Simulation summary

A hydroxyl's O at an O vacancy holding two H (charge +2) in a-In–Ga–Zn–O with cation ratio In:Ga:Zn = 2:1:2 was studied in r²SCAN ΔSCF (remark: a learned potential made the glass; some sites aren't minima in HSE06; some sites include a lasting rearrangement of the glass), where its scatter (1σ) of the core-level O 1s binding-energy shift (over 7 sites) equals 0.30 eV.